Within vdW-DF-C09, Nb12AlSi5C6 [P-62m] (remark: doubtful: it includes the strain energy of another functional's geometry) is found to have an energy of mixing ΔE_mix (reference states: Nb2AlC and Nb2SiC, both in space group P63/mmc) of 6.884 meV/atom.